First-principles data

Q: What does PBEsol give for diffusion of the interstitial F along the Σ11 (113)[1-10] symmetric tilt grain boundary in L12 Al3Sc (remark: not checked against measurements)?
A: The E$_{segr}$ vs the same defect in bulk Al$_3$Sc (<0 = bound) is -1.15 eV.

Q: What does RPBE give for diffusion of the pair of substitutional S and a vacancy on Al sites along the coincidence interface of Al3Sc(111) with N-terminated WC-type TaN(0001) (periodic interface cell with 1:4 surface cells, 0° between the lattices, TaN strain -1.6% × -1.6%) (remark: the same calculation in r2SCAN missed its lab check; an idealized interface)?
A: The E$_{segr}$ vs the same defect in bulk Al$_3$Sc (<0 = bound) is -1.14 eV.